At the r2SCAN level, the Fe-Co-Al compound Fe2Co3Al (Cmmm, no. 65) shows a max. atomic moment of 3.02 μB, a magnetic polarization J of 1.70 T, a modulus of the electron spin polarization P(EF) of 97 % and an energy advantage of parallel spin alignment over the best alternative arrangement of 178 meV per magnetic atom.
According to r2SCAN+U, NiGaO3 (Pna21) has a max. atomic moment of 1.04 μB, a magnetic polarization J of 0.24 T and an energy advantage of parallel spin alignment over the best alternative arrangement of 6 meV per magnetic atom.